Simulation summary

Task: estimate the optB88-vdW result for the Pt(Al) defect (next to 6 Al and 8 Ru) in Ru2Al3 (#139) (dopant: Pt, 3.7%).
Answer: DOS within ~0.4 eV of EF 0.306 states/eV per atom